According to PET-MAD-S 1.6 (machine-learned potential), monoclinic Y$_6$P$_3$TeSe$_2$ (C2/m) has a lowest zone-centre optic mode frequency (negative when imaginary) of 82.01 cm^-1.

According to PET-OMat-S (machine-learned potential), monoclinic SnLi$_2$MgSe$_3$Te (Cm) has a lowest zone-centre optic mode frequency (negative when imaginary) of 56.66 cm^-1.

According to r2SCAN, CuAl2-type NiTa$_2$ (biaxial ε$_∥$ = -3%, (001) plane) has a lowest zone-centre optic mode frequency (negative when imaginary) of 78.53 cm^-1.

According to vdW-DF2, MgZn3Se2Te2 (P3m1) (-2.4% biaxial strain in the (0001) plane) has a lowest zone-centre optic mode frequency (negative when imaginary) of 33.37 cm^-1.

At the SevenNet-l3i5+D3(BJ) (machine-learned potential) level, InAlSe3 (C2/m) (at 6 GPa) (remark: doubtful: it relaxed to a cell whose proportions differ from the given one's by over 8%) shows a lowest zone-centre optic mode frequency (negative when imaginary) of 26.33 cm^-1.

At the N12 level, CsK2Br3 (P-3m1) shows a lowest zone-centre optic mode frequency (negative when imaginary) of 39.76 cm^-1.

According to HISS, Zr2Al (I4/mcm) has a lowest zone-centre optic mode frequency (negative when imaginary) of 120.6 cm^-1.

According to LDA, tetragonal AuCs$_5$O$_2$Se (P4/mmm) has a lowest zone-centre optic mode frequency (negative when imaginary) of 19.16 cm^-1.

According to HSE06, orthorhombic MnAuCsTe$_2$ (Cmme) (keeping the CsAuHgTe$_2$ lattice) has a lowest zone-centre optic mode frequency (negative when imaginary) of 20.61 cm^-1.

At the PBEsol level, cubic tungsten(VI) oxide (Pm$\bar{3}$m) (+4.5% shear, axes [001] and [110]) shows a lowest zone-centre optic mode frequency (negative when imaginary) of -264.6 cm^-1.

At the PBEsol level, chalcopyrite beryllium silicon nitride (at a pressure of 10 GPa) shows a lowest zone-centre optic mode frequency (negative when imaginary) of 429.4 cm^-1, a lattice thermal conductivity (κ$_{xx}$ + κ$_{yy}$ + κ$_{zz}$)/3 at room temperature of 244.7 W/m·K, a κ$_{lat}$ ⊥ c at room temperature of 233.9 W/m·K, a phonon thermal conductivity along the c-axis at room temperature of 266.2 W/m·K and a lattice thermal conductivity (κ$_{xx}$ + κ$_{yy}$ + κ$_{zz}$)/3 at room temperature with one isotope per element of 258.9 W/m·K.

At the PBEsol level, monoclinic Zn$_5$CdSSe$_5$ (Cm) (+3.6% shear, axes [001] and [010]) shows a lowest zone-centre optic mode frequency (negative when imaginary) of 37.98 cm^-1.

At the LDA level, tetragonal cesium tin trichloride (I4/mcm) (keeping the CsSnBr$_3$ lattice) shows a lowest zone-centre optic mode frequency (negative when imaginary) of -123.5 cm^-1.

At the PBEsol level, hexagonal AgGeSb (P6$_3$mc) (keeping the NaGeSb lattice) shows a lowest zone-centre optic mode frequency (negative when imaginary) of -31.11 cm^-1.

According to PET-MAD-S 1.6+D3(BJ) (machine-learned potential), AgSbS (C2/m) (at 6 GPa) has a lowest zone-centre optic mode frequency (negative when imaginary) of 50.41 cm^-1.

According to r2SCAN, monoclinic Ga$_3$AlP$_2$Sb$_2$ (C2) (biaxial ε$_∥$ = -1%, (100) plane) has a lowest zone-centre optic mode frequency (negative when imaginary) of 76.64 cm^-1, an average high-frequency dielectric constant of 11.26 and a mean long-wavelength refractive index of 3.356.